DFT results

Q: What does GGA-PBEsol give for SrMn2ZrO6 (P4/mmm) (at 12 GPa)?
A: The net moment is 0.46 μB/atom.

Q: What does LDA give for MnFe<sub>2</sub>Pt<sub>4</sub>Ni<sub>5</sub> (Pmm2) (+2% biaxial strain in the (100) plane, other dimensions held)?
A: The net moment is 1.16 μB/atom.

Task: estimate the GGA-PBE result for Sb2V2P3Cl3 (Pmm2) (at 2 GPa).
Answer: net moment 0.37 μB/atom

Task: estimate the GGA-PBE result for MnFePd<sub>6</sub> (P4/mmm) (on the lattice of MnFeNi6).
Answer: net moment 1.03 μB/atom